- baddeleyite-type hafnium oxide, $\mathrm{Sc_{Hf}}$–$\mathrm{Zr_{Hf}}$, charge -1, atom: Sc with 7 O at 2.06 to 2.32 Å, part of the defect: PBEsol ΔSCF on r2SCAN geometries (remark: such values missed their lab check, which had only other elements) core-level Sc 2p binding-energy shift (relative to Sc on Hf's site at charge -1) 0.02 eV
- cubic scandium oxide in Ia-3, $\mathrm{F_{O}}$–$\mathrm{Mg_{Sc}}$, charge 0, on the Sc site with 6 O at 2.12 Å, atom: Sc with 5 O at 2.05 to 2.15 Å and 1 F at 2.17 Å, 2.2 Å from the defect: r2SCAN ΔSCF (remark: such values missed their lab check, which had only other elements) core-level Sc 2p binding-energy shift (relative to the same site in the perfect crystal) 0.21 eV, core-level Sc 2p binding-energy shift (relative to the mean over Sc's sites in the perfect crystal) 0.19 eV, initial-state part of the Sc 2p shift (relative to the same site in the perfect crystal) 0.20 eV, final-state (screening) part of the Sc 2p shift (relative to the same site in the perfect crystal) 0.01 eV
- 2H-aluminum nitride, $\mathrm{Ga_{Al}}$–$\mathrm{Sc_{Al}}$, charge 0, atom: Sc with 4 N at 2.04 to 2.07 Å, part of the defect: r2SCAN ΔSCF (remark: such values missed their lab check, which had only other elements) core-level Sc 2p binding-energy shift (relative to Sc on Al's site at charge 0) -0.03 eV, initial-state part of the Sc 2p shift (relative to Sc on Al's site at charge 0) -0.02 eV, final-state (screening) part of the Sc 2p shift (relative to Sc on Al's site at charge 0) -0.01 eV